Within a mean-field microkinetic model on RPBE//rev-vdW-DF2 (worse than guessing on published processes), AB-type thermal ALD of Co on the Co(0001) surface with A = CoCl2 and B = AlH3(N(CH3)3) (doses: 10 Pa for 2 s then 100 Pa for 10 s, with 5 s purges) (remark: this model missed its lab check; growth may be false or begin too cold, as the functionals may put it too far downhill; some by-products' volatility is assumed; saturation is unsure, as dense layers rebuild the surface; unlimited, CVD-like growth from an endless supply of gas, off the film's composition; the co-reactant alone keeps depositing its own metal; the outcome rests on a by-product's vapour pressure, which is very unsure) is found to have a net Co growth per cycle (100 °C) of 44 atoms/nm².

CoSi2 thermal ALD with alternating Co2(CO)8 and SiH3Cl pulses, Co2(CO)8 first, on CoSi2(110) with mixed Co–Si termination (doses: 10 Pa for 2 s then 100 Pa for 10 s, with 5 s purges) was studied in a mean-field microkinetic model on RPBE//rev-vdW-DF2 (worse than guessing on published processes) (remark: this model missed its lab check; growth from the precursor alone may be false; the model has no sink for the precursor's carbon, so any that stays limits growth; some by-products' volatility is assumed; saturation is unsure, as dense layers rebuild the surface; self-limited growth; the amount may depend on the film's assumed reach), where its net Co growth per cycle (200 °C) equals 12 atoms/nm², its net Si growth per cycle (200 °C) equals 23 atoms/nm², its net Co growth per cycle (300 °C) equals 29 atoms/nm², its net Si growth per cycle (300 °C) equals 58 atoms/nm², its net Co growth per cycle (400 °C) equals 28 atoms/nm² and its net Si growth per cycle (400 °C) equals 56 atoms/nm².